Crystal	Symmetry	Case	Method	Eu Mössbauer isomer shift with respect to EuF$_{3}$ [mm/s]
EuYbSi$_{4}$N$_{7}$	#186	151Eu nuclear gamma resonance (NGR) spectrum	r2SCAN meta-GGA	-11.9